formula	space group	case	functional	remark	result
NaLa2TaS3O3	Pc, #7	-	AM05	doubtful: it includes the strain energy of another functional's geometry	formation enthalpy -2.36 eV atom⁻¹
TiSiO4	I-4, #82	-	PBEsol	-	formation enthalpy -2.96 eV atom⁻¹
YScNb2O8	I-4, #82	-	r²SCAN+D3(BJ)-ATM	-	average electronic part of the relative permittivity 4.799; n_∞ (orientational average) 2.191; linear birefringence (e-ray index minus o-ray index) -0.090
Cr4Ru	I4/m	-2% biaxial strain in the (001) plane	PBEsol	-	near-Fermi-level density of states (DOS, window half-width ≈ 0.2 eV) 1.124 states/eV per atom; strain energy 15.45 meV/atom; mean in-plane stress σ_∥ (positive = tensile) -10.75 GPa
chalcopyrite CdGeAs2	I-42d, #122	uniaxial [110] strain of +1.5%	GAM	-	lowest zone-centre optic mode frequency (negative when imaginary) 47.69 1/cm
Fr2CsI3Cl6	C2/m, #12	-	HSE06	-	excess enthalpy over a mechanical mixture of R-3m FrICl2 and R-3m CsICl2 0.127 meV/atom
MgNiO2	Pmmm, #47	-	AM05	-	electron effective mass m* 1.04 m0
Sr2ZrTiO6	C2/m	+0.8% biaxial strain in the (001) plane	HSE06	-	theoretical band gap 4.13 eV
Hf2NbAg	P4/mmm, #123	-	PBEsol	-	direction-averaged ρλ 9.198 10⁻¹⁶ Ω m²; bulk resistivity × MFP, basal plane 8.024 10⁻¹⁶ Ω m²; c-axis resistivity–mean free path product 13.01 10⁻¹⁶ Ω m²; Poisson's ratio ν_H in the Hill approximation 0.371
Pt3Cd	Cmmm, #65	lattice parameters set to Pt3In values	LDA	-	near-Fermi-level density of states (DOS, window half-width ≈ 0.2 eV) 0.794 states/eV per atom; Fermi-surface average of v_F 4.299 10⁵ m/s
ordered Sn0.2Si0.8C	P3m1, #156	-	PBEsol	-	linear birefringence (e-ray index minus o-ray index) 0.086
Cs2Li3At5	C2/m	+3.6% biaxial strain in the (100) plane	r²SCAN	-	strain energy 4.728 meV/atom; mean in-plane stress σ_∥ (positive = tensile) 0.475 GPa
PtZnF4	I-4	-	vdW-DF3-opt1	without LO-TO splitting	ω_max(Γ) 587 1/cm
NaK2Rb2F5	C2/m, #12	-	r²SCAN	-	formation enthalpy -2.87 eV atom⁻¹
fluorite-type PtAl2	Fm-3m, #225	-	LDA	without LO-TO splitting	ω_max(Γ) 303 1/cm
Bi2Te3-type In2Te3	-	uniaxial [0001] strain of -2.4%	r²SCAN	-	near-Fermi-level density of states (DOS, window half-width ≈ 0.2 eV) 0.219 states/eV per atom